First-principles data

According to DFT (r2SCAN), SrTiTeO₆ (space group P3̄1c, no. 163) has an energy above hull of 0.0 meV/atom, a cohesive energy of 5.32 eV/atom, a density of 4.76 g/cm³ and a formation energy with spin-orbit coupling of -2.448 eV/atom.
At the r²SCAN+rVV10 level, CsLiPu2S4 (space group Cmcm) shows an electrons per atom (filled shells, Cs 5p) of 5.9, a band centre from the valence band top (filled shells, Cs 5p) of -8.70 eV, an electrons per atom (filled shells, Pu 6d) of 2.0, an electrons per atom (filled shells, Pu 5f) of 5.3, a band centre from the valence band top (filled shells, Pu 5f) of -1.03 eV and an electrons per atom (filled shells, S 3p) of 4.7.
At the DFT (r2SCAN) level, CaPtAuGe₂ (space group P4/nmm, no. 129) shows a mean Bader basin volume (Ca) of 14.0 Å³, a mean Bader basin volume (Pt) of 25.5 Å³, a mean Bader basin volume (Au) of 23.7 Å³ and a mean Bader basin volume (Ge) of 17.4 Å³.
At the r²SCAN+rVV10 level, Rb4LuSbCl12 (space group P4/mmm) shows a field gradient Vzz (Rb) of -1.07 ×10²¹ V/m², a field gradient's asymmetry (Rb) of 0.19, a quadrupole coupling size (Rb) of 3.46 MHz, a highest NQR line (Rb) of 1.74 MHz, a field gradient Vzz (Lu) of 2.24 ×10²¹ V/m² and a field gradient's asymmetry (Lu) of 0.00.
According to DFT (r2SCAN), Pd₅Cu₂Ga (space group Pbam, no. 55) has a states at the Fermi level of 0.25 per eV per atom.
According to r²SCAN+U, BiZnCoO₅ (space group P2₁/c, no. 14) has a largest spin moment within a sphere of 2.87 μB and a best other order less best altermagnet of -2.5 meV per magnetic atom.
At the r²SCAN+rVV10 level, C12H14N4O6Zn (space group P-1) shows an electrons per atom (filled shells, Zn 3d) of 10, a band centre from the valence band top (filled shells, Zn 3d) of -3.92 eV, an electrons per atom (filled shells, C 2p) of 2.6, a band centre from the valence band top (filled shells, C 2p) of -5.29 eV, an electrons per atom (filled shells, O 2p) of 4.9 and a band centre from the valence band top (filled shells, O 2p) of -3.30 eV.
According to DFT (r2SCAN), NbV₂Se₄ (space group C2/m, no. 12) has an elastic constant (C46) of 9.7 GPa.
According to DFT (r2SCAN), Sc3PdSi3 (space group C2/m) has a volume of 18 Å³/atom.
According to DFT (r2SCAN), PdPt₂Sb₂ (space group R3̄m, no. 166) has a nearest neighbours (Pt–Sb) of 2.62 Å and a nearest neighbours (Pd–Pt) of 2.79 Å.
According to DFT (r2SCAN), alpha-Li₂O has a bulk over shear modulus of 1.15, a longitudinal sound speed of 9.53 km/s, a transverse sound speed of 6.05 km/s, a mean sound speed of 6.65 km/s, a Debye temperature of 992 K and a minimum lattice thermal conductivity of 3.0 W/(m K).
According to r²SCAN+U, Ge2MoO6 (space group C2/c) has a field gradient Vzz (Ge) of 5.03 ×10²¹ V/m², a field gradient's asymmetry (Ge) of 0.37, a quadrupole coupling size (Ge) of 23.8 MHz, a highest NQR line (Ge) of 3.93 MHz, a field gradient Vzz (Mo) of -7.77 ×10²¹ V/m² and a field gradient's asymmetry (Mo) of 0.36.